Calculated properties

With DFT (PBEsol), we obtain for Mg2AuRh (space group Fm-3m, #225) an average volume per atom of 15.7 Å3/atom.

With HSE06 hybrid DFT, we obtain for ordered Mg0.4Zn0.6O (space group Cm, #8) an average volume per atom of 11.9 Å3/atom.